Task: estimate the a mean-field microkinetic model on RPBE//rev-vdW-DF2 (worse than guessing on published processes) result for thermal ALD of ruthenium films on Ru(0001) from the diene complex Ru(dmbd)(CO)<sub>3</sub> with CH<sub>3</sub>CH(CH<sub>3</sub>)OH as the second reactant (doses: 10 Pa for 2 s then 100 Pa for 10 s, with 5 s purges, dmbd: 2,3-dimethylbutadiene) (remark: this model missed its lab check; the model has no sink for the precursor's carbon, so any that stays limits growth; no growth of Ru, with solid C favoured; that may be false, as this functional puts deposition too far uphill; not yet steady).
Answer: net number of Ru atoms deposited per unit area per cycle at 400 °C 0.00 atoms/nm²

Task: estimate the a mean-field microkinetic model on RPBE//rev-vdW-DF2 (worse than guessing on published processes) result for thermal ALD of RuSi on Ru/Si-terminated CsCl-type RuSi(110) from RuCp2, then SiH3N(CH3)2 (doses: 10 Pa for 2 s then 100 Pa for 10 s, with 5 s purges) (remark: this model missed its lab check; growth from the precursor alone may be false; the model has no sink for the precursor's carbon, so any that stays limits growth; no growth of RuSi; that may be false, as this functional puts deposition too far uphill).
Answer: net number of Ru atoms deposited per unit area per cycle at 300 °C 0.00 atoms/nm², net number of Si atoms deposited per unit area per cycle at 300 °C 0.00 atoms/nm², net number of Ru atoms deposited per unit area per cycle at 400 °C 0.00 atoms/nm² and net number of Si atoms deposited per unit area per cycle at 400 °C 0.00 atoms/nm²